Calculated properties

HSE06 ΔSCF on r2SCAN+rVV10 geometries run on α-cristobalite SiO2(101) with 4.9 Q³ silanols/nm², F atom (in CF2; bonded to C; one of 2 alike) of reacted CF2 (turned into CHF2O (with OH from the slab, on Si)), adsorption density 0.61 nm⁻² (remark: not checked against measurements; other products may be lower) finished: F 1s binding energy minus that of F bonded to C in gaseous CF2 = -3.00 eV